reaction HfCp2Cl2* → HfCp2Cl* + Cl* on Si-terminated HfSi(210) (axes b < c < a) / rev-vdW-DF2 / Hf-Cl distance in the transition state (breaking bond) 3.26 Å / magnitude of the transition state's imaginary frequency (rigid slab) 47 cm-1 / net Bader charge on the adsorbate in the transition state -0.31 e / zero-point correction to the forward barrier -0.01 eV
reaction HfH(cyclo[CCHCHCHCH])Cp(NH)Cl* → HfH(cyclo[CCHCHCHCH])Cp(NH)* + Cl* on Hf/N-terminated HfN(100) / rev-vdW-DF2 / Hf-Cl distance in the transition state (breaking bond) 3.73 Å / magnitude of the transition state's imaginary frequency (rigid slab) 36 cm-1 / net Bader charge on the adsorbate in the transition state -2.04 e / zero-point correction to the forward barrier -0.01 eV